DFT results

formula; case; functional; remark; lg(k/s⁻¹) for the reaction starting from the adsorbed state, 250 °C
methylated a-SiO2 representing SiOCH, with surface densities of 2.8 nm⁻² for Si-CH3 and 1.4 nm⁻² for OH; "reaction HexSH → C6H13S* + H* (by S-H scission, opening one of the surface's Si-O bonds; HexSH = hexanethiol), 1.45 nm² cell, gas at 10 Pa"; transition-state theory on rev-vdW-DF2//r2SCAN+rVV10; "this method missed its lab check on sticking probabilities; one patch of a glass that a learned potential made; the slab may have a lower form; with estimated vibrations"; -5.1